Pt2AuZn6 (C2/m) | PBEsol | formation energy: -0.3 eV/atom
BaAlSnH (P3m1) | PBEsol | formation energy: -0.6 eV/atom
Mg3Y3IrPt2 (P-62m) | PBEsol | formation energy: -0.8 eV/atom
Li2SeI6 (R-3) | rVV10 | formation energy: -0.9 eV/atom
Ni3Ge (Pmmn) | r²SCAN | formation energy: -0.2 eV/atom; vs experiment: Ni3Ge (Pm-3m): formation enthalpy -117 kJ/mol, or -0.303 eV/atom
Cs2Al2P2S (C2/m) | LDA (remark: doubtful: it includes the strain energy of another functional's geometry) | formation energy: -0.9 eV/atom
CoRh2Se3S (R-3m) | HSE06 (remark: doubtful: it includes the strain energy of another functional's geometry) | formation energy: -0.4 eV/atom
Mo5S7SeTe2 (Cm), nanosheet, 1 layer thick | r²SCAN+D3(BJ) | formation energy: -0.8 eV/atom
Ta2NbAsP2 (Amm2) | MACE-MPA-0 (machine-learned potential) | formation energy: -0.8 eV/atom
ZrNbSn2Te2Se6 (Pm) | rev-vdW-DF2 | formation energy: -0.6 eV/atom
SrPb3O4 (Pm-3m) | RPA@r²SCAN | formation energy: -1.5 eV/atom
Ag2Cr2TiSe6 (P-31m) | PBEsol | formation energy: -0.5 eV/atom
CsKTi2O12I2 (C2) | r²SCAN (remark: doubtful) | formation energy: -1.7 eV/atom
NaHgSe (C2/m) | LDA (remark: doubtful: it includes the strain energy of another functional's geometry) | formation energy: -0.5 eV/atom
Cd4ZnSTe4 (Imm2) | r²SCAN (remark: doubtful: it includes the strain energy of another functional's geometry) | formation energy: -0.6 eV/atom
Y3RhAlIn2Ge2 (Ama2) | HSE06 (remark: doubtful: it includes the strain energy of another functional's geometry) | formation energy: -0.9 eV/atom